DFT results

compound & space group & functional & enthalpy of formation [eV per atom] \\
\hline
MoN$_{4}$Ta$_{2}$W & Pmm2 & MACE-MPA-0 (machine-learned potential) & -0.70 \\
TiNbSb & I4mm & MACE-MPA-0 (machine-learned potential) & -0.32 \\